Computed values

Crystal	Symmetry	System	Theory	Effective mass of electrons [m_e]
InGa3Al4N8	P3m1, No. 156	at 3 GPa	DFT-PBEsol	0.30